First-principles data

AlBP2 [P-4m2], -1.5% uniaxial strain along [110] by PBEsol → calculated minimum direct band gap 0.541 eV